Simulation summary

crystal & space group & system & functional & result \\
\hline
AuSb & Cmcm & - & DFT (LDA) & density of states within about 0.2 eV of the Fermi level 0.367 states/eV per atom; mean Fermi velocity 8.412 10⁵ m/s \\
RhCuTe$_4$ & P2/m & at 2 GPa & DFT-PBEsol & density of states within about 0.2 eV of the Fermi level 0.454 states/eV per atom \\
CaPdRhGe$_2$ & I$\bar{4}$m2 & - & DFT-PBEsol & density of states within about 0.2 eV of the Fermi level 0.553 states/eV per atom; shear modulus (Hill average) 42.24 GPa; Young's modulus (Hill average) 112.0 GPa; elastic constant C11 151.0 GPa; elastic constant C12 68.88 GPa; elastic constant C13 92.44 GPa \\
Ta$_2$PtPd & Cmmm & +1.5% biaxial strain in the (001) plane & HSEsol & density of states within about 0.2 eV of the Fermi level 0.476 states/eV per atom; mean Fermi velocity 6.639 10⁵ m/s; mean in-plane stress, positive in tension 8.228 GPa \\
Al$_2$Rh & Pmmm & - & DFT-PBEsol & density of states within about 0.2 eV of the Fermi level 0.293 states/eV per atom; Drude plasma energy (mean over directions) 4.987 eV; resistivity times mean free path, ρλ (mean over directions) 13.81 10⁻¹⁶ Ω m² \\
Nb2Si & P63/mmc & - & DFT-PBEsol & density of states within about 0.2 eV of the Fermi level 0.846 states/eV per atom; Drude plasma energy (mean over directions) 4.916 eV; Drude plasma energy (in the basal plane) 4.913 eV; Drude plasma energy (along c) 4.921 eV; resistivity times mean free path, ρλ (mean over directions) 9.657 10⁻¹⁶ Ω m²; resistivity times mean free path, ρλ (in the basal plane) 8.879 10⁻¹⁶ Ω m² \\
In$_4$NAs$_3$ & P3m1 & at 3 GPa & DFT-PBEsol & density of states within about 0.2 eV of the Fermi level 0.100 states/eV per atom \\
Zr$_3$PtAl$_3$Ge$_2$ & P$\bar{6}$2m & - & DFT-PBEsol & density of states within about 0.2 eV of the Fermi level 0.824 states/eV per atom; shear modulus (Hill average) 44.49 GPa; Young's modulus (Hill average) 120.3 GPa; elastic constant C11 169.7 GPa; elastic constant C12 119.8 GPa; elastic constant C13 106.4 GPa \\
WPtAu & I4mm & on the lattice of WPtNi & DFT-PBEsol & density of states within about 0.2 eV of the Fermi level 0.446 states/eV per atom; mean Fermi velocity 6.470 10⁵ m/s; Drude plasma energy (mean over directions) 6.670 eV; Drude plasma energy (in the basal plane) 7.172 eV; resistivity times mean free path, ρλ (mean over directions) 8.471 10⁻¹⁶ Ω m²; resistivity times mean free path, ρλ (in the basal plane) 7.460 10⁻¹⁶ Ω m² \\
YScCS & P$\bar{6}$m2 & - & DFT-PBEsol & density of states within about 0.2 eV of the Fermi level 0.067 states/eV per atom; shear modulus (Hill average) 82.85 GPa; Young's modulus (Hill average) 202.6 GPa; elastic constant C11 224.5 GPa; elastic constant C12 72.07 GPa; elastic constant C13 61.75 GPa \\
Sc$_2$GaAl & Fm$\bar{3}$m & - & DFT-HSE06 & density of states within about 0.2 eV of the Fermi level 0.293 states/eV per atom; shear modulus (Hill average) 41.23 GPa; Young's modulus (Hill average) 104.9 GPa; elastic constant C11 93.45 GPa; elastic constant C12 68.43 GPa; elastic constant C44 86.27 GPa \\
IrCo$_4$ & I4/m & - & DFT-PBEsol & density of states within about 0.2 eV of the Fermi level 1.637 states/eV per atom; spin polarisation near the Fermi level -4.69 %; shear modulus (Hill average) 128.8 GPa; Young's modulus (Hill average) 320.8 GPa; elastic constant C11 349.4 GPa; elastic constant C12 131.4 GPa \\
V$_3$S$_3$SeTe$_2$ & Cm & - & rVV10 & density of states within about 0.2 eV of the Fermi level 0.454 states/eV per atom; spin polarisation near the Fermi level -49.09 %; largest spin moment on one atom 0.771 μB \\
RuRh2Ag & P4/mmm & - & DFT-HSE06 & density of states within about 0.2 eV of the Fermi level 0.681 states/eV per atom; mean Fermi velocity 5.984 10⁵ m/s \\
WMoSi$_2$ & P4mm & - & MS-B86bl & density of states within about 0.2 eV of the Fermi level 0.296 states/eV per atom; mean Fermi velocity 4.301 10⁵ m/s \\
LaZnGaAl2 & Imm2 & - & DFT-HSE06 & density of states within about 0.2 eV of the Fermi level 0.203 states/eV per atom \\